Task: estimate the WC result for triclinic ordered Si₀.₅Ge₁.₅N₂O (P1) (remark: doubtful: it includes the strain energy of another functional's geometry).
Answer: heat of formation -0.84 eV/atom

Task: estimate the PBE+D3(BJ) result for monoclinic TiBr₂Cl₂ (P2).
Answer: heat of formation -1.52 eV/atom

Task: estimate the r2SCAN result for Ga3Al3As3Sb2P (P31m).
Answer: heat of formation -0.43 eV/atom

Task: estimate the vdW-DF2 result for trigonal indium aluminum gallium selenide (In₉Al₂GaSe₁₂) (P31m) (remark: doubtful: it includes the strain energy of another functional's geometry).
Answer: heat of formation -0.53 eV/atom

Q: What does optB88-vdW give for orthorhombic lanthanum chromium tungsten oxide (La₄CrWO₁₂) (Amm2) (remark: doubtful: it includes the strain energy of another functional's geometry)?
A: The heat of formation is -3.18 eV/atom.

Q: What does r2SCAN give for triclinic ordered Sn₀.₂₅Si₀.₂₅Ge₀.₅O₂ (P1̄)?
A: The heat of formation is -2.07 eV/atom.

Task: estimate the PBE+D3(BJ) result for rhombohedral zinc silicon nitride (R3m) (remark: doubtful: it includes the strain energy of another functional's geometry).
Answer: heat of formation -0.52 eV/atom

Q: What does r2SCAN+D3(BJ) give for a 2D form of monoclinic ZrPtS₂Se₂ (Pm) (1-layer slab)?
A: The heat of formation is -0.94 eV/atom.